First-principles data

With r2SCAN+rVV10, we obtain for clean monoclinic HfO2(-111) substrate after PCl3 adsorption (adsorbed without dissociation, 0.76/nm²) (remark: at best metastable, as a reacted form is lower in r2SCAN+rVV10) a shortest Cl(adsorbate)-Hf(surface) bond length of 2.65 Å, a shortest P(adsorbate)-O(surface) bond length of 1.70 Å and a largest change in P–Cl bond distance upon adsorption of 0.242 Å.